rSCAN run on AuNi3Sn2 (space group P6/mmm) (remark: doubtful: it includes the strain energy of another functional's geometry) finished: formation energy = -0.07 eV per atom
PBEsol+DMFT run on Al6Co4NbTa (space group I4/mmm) finished: largest lasting moment of a d shell in the paramagnet = 0.208 μB, largest instantaneous moment of a d shell = 1.698 μB, mass enhancement of the quasiparticles = 1.367
r2SCAN meta-GGA run on Pd2AuCu (space group P4/mmm) finished: volume = 14.7 Å³ per atom
PET-OMAD-S (machine-learned potential) run on CGeSi2Sn2 (space group Cm) finished: highest zone-centre vibration of the computed cell = 765.1 cm⁻¹, energy of mixing from Ge3Si2C and Sn3Si2C in the Imm2 structure = 81.39 meV/atom
GAM run on CdCsF6Sc (space group P312) (remark: doubtful) finished: hole mass (harmonic mean over directions) = 4.911 m_e
r2SCAN meta-GGA run on La4Mg3Ga (space group R-3m), +3% uniaxial strain along [1-100] finished: computed band gap = 0.00 eV
HSEsol run on MnTi3 (space group Immm) finished: computed band gap = 0.00 eV
HISS run on Pd7V (space group I4/mmm), uniaxially strained by -1% along [110] finished: computed band gap = 0.00 eV